Simulation summary

DFT-PBEsol run on amorphous InGaZnO4 with 6.9 OH per nm², band of the Ga-O stretch of OH bonded to Ga (one mode per cell) at the reacting site after the step O-Si(SiCl3)Cl2* + H2O → O-Si(SiCl3)Cl(OH)* + HCl (earlier: Si2Cl6 binds at O-H and loses Cl as HCl; SiCl3 = trichlorosilyl), 1.2 nm² cell (remark: not checked against measurements; one small patch, and a learned potential made the glass; another conformer than in r2SCAN+rVV10; the product may have lower forms) finished: per-cell infrared absorption intensity for light polarized normal to the surface = 65 km/mol
rev-vdW-DF2 run on (101)-oriented alpha-cristobalite SiO2 with 4.9 Q3 Si-OH surface sites per nm², band of the rock of CH3 bonded to N (the 3rd highest in wavenumber of 4 such; 2 modes per cell) at the reacting site after the step O-H* + SiMe2(NMe2)2 → O-SiMe(NMe2)2* + CH4, in-plane cell area of 1.6 nm² (remark: not checked against measurements; the product may have lower forms) finished: per-cell infrared absorption intensity for light polarized normal to the surface = 9.1 km/mol
DFT-PBEsol run on β-Si3N4(0001) surface terminated with 6.0 NH2 and 6.0 NH per nm², band of the rock of NH2 bonded to Si (the highest in wavenumber of 3 such; one mode per cell) at the reacting site before the step N-H* + N-Hf(NH2)3* → (N)2Hf(NH2)2* + NH3 (earlier: HfCl4 binds at N-H and loses Cl as HCl, then NH3 replaces the grafted group's Cl with NH2, releasing HCl (three times)), in-plane cell area of 1.5 nm² (remark: not checked against measurements) finished: per-cell infrared absorption intensity for light polarized normal to the surface = 3.5 km/mol
r2SCAN+rVV10 run on clean Si(001)-(2×1) surface, band of the Si-H stretch of SiH bonded to B, C and two Si (one mode per cell) at the reacting site after the step BH3(g) → BH2* + H* (at the two atoms of one dimer (bare Si and bare C)), in-plane cell area of 2.4 nm² (remark: not checked against measurements; the product may have lower forms) finished: per-cell infrared absorption intensity for light polarized normal to the surface = 12 km/mol
DFT-PBEsol run on OH-covered monoclinic HfO2(-111) (2.3 terminal OH nm⁻², 2.3 bridging OH nm⁻²), band of the torsion of OH bonded to Hf (mixed with the Hf-O stretch of OH bonded to Hf; one mode per cell) at the reacting site before the step O-H* + GaEt3 → O-GaEt2* + C2H6, in-plane cell area of 1.3 nm² (remark: not checked against measurements) finished: per-cell infrared absorption intensity for light polarized normal to the surface = 39 km/mol
rev-vdW-DF2 run on clean Ge(001)-(2×1) surface, band of the bend of GeH bonded to three Ge (2 modes per cell) at the reacting site after the step PH3(g) → PH2* + H* (at the two atoms of one dimer (bare Ge and bare Ge)), in-plane cell area of 2.6 nm² (remark: not checked against measurements; the product may have lower forms) finished: per-cell infrared absorption intensity for light polarized normal to the surface = 0.6 km/mol
DFT-PBEsol run on bare Ru(0001) surface, band of the rock of CH3 bonded to C (mixed with the skeletal bend at CH bonded to two C and O; the 4th highest in wavenumber of 4 such; one mode per cell) at the reacting site after the step AlMe2(OiPr) → AlMe(OiPr)* + Me*, in-plane cell area of 1.0 nm² (remark: not checked against measurements; the product may have lower forms) finished: per-cell infrared absorption intensity for light polarized normal to the surface = 0.2 km/mol
DFT-PBEsol run on bare Rh(111), band of the symmetric C-H stretch of CH3 bonded to three Rh (one mode per cell) at the reacting site after the step InMe3 → InMe2* + Me*, 1.0 nm² cell (remark: not checked against measurements; the product may have lower forms) finished: per-cell infrared absorption intensity for light polarized normal to the surface = 0.1 km/mol